{"formula": "FeCo3", "sg": "R-3m", "xc": "r²SCAN", "net magnetic moment [μB per atom]": 2.06}
{"formula": "ditantalum silicide", "sg": "I4/mcm, tetragonal", "case": "Au_Si center, site fraction 1/8", "xc": "HSE06", "remark": "doubtful: it includes the strain energy of another functional's geometry", "substitution energy [eV]": 2.23}
{"formula": "GaCu4Ca2Si3", "sg": "P-4m2, tetragonal", "case": "V_Ca^0 center, 30-atom supercell, elemental reference states", "xc": "PET-OMat-S (machine-learned potential)", "formation energy [eV]": 3.28}
{"formula": "B2 ScAg", "sg": "Pm-3m", "xc": "r²SCAN", "lattice constant a [Å]": 3.417, "density [g/cm³]": 6.358, "mean distance to the nearest neighbour [Å]": 2.960, "shortest distance between two atoms [Å]": 2.960, "observed": "a = 3.412 Å (CsCl type, 298 K)"}